Simulation summary

r2SCAN on HSE06 geometries run on ferroelectric orthorhombic hafnium dioxide, C on the O site next to Si on the Hf site (C(O)–Si(Hf)), charge +1, spin 1/2, on the O site with 4 Hf at a mean 2.18 Å, about C1 symmetry, nucleus: Hf with 6 O at 1.99 to 2.28 Å and 1 C at 2.35 Å, 2.35 Å from the atom with the most spin (remark: the electron may be partly the host's own; the isotropic part lacks core polarization) finished: ¹⁷⁷Hf Fermi contact hyperfine interaction = -12.3 MHz, axial part (A∥ − A_iso)/2 of the ¹⁷⁷Hf hyperfine tensor = -0.88 MHz